Calculated properties

crystal; symmetry; system; theory; theoretical band gap [eV]
Gd3MgCd12 intermetallic; P-6m2, hexagonal; -; HSE06; 0.00
Ti5C4N; Immm, orthorhombic; (010) plane strained biaxially by +1.5%; OFR2; 0.00
strontium tin hafnium oxide SrSnHf2O6; P4/mmm, tetragonal; -; rev-vdW-DF2; 3.04
Al3CdBi intermetallic; P2_1/m, monoclinic; -; r²SCAN; 0.00
Ni4In3 intermetallic; I4/mmm, tetragonal; -; SOGGA11; 0.00
cobalt oxide CoO2; R-3m, rhombohedral; -; rev-vdW-DF2; 0.00
Hf4TiS5Se5; P3m1; +2% biaxial strain in the (0001) plane; HSE06+D3(BJ); 0.91
γ-SeO2; -; +1.8% [001]/[100] shear strain; r²SCAN; 4.02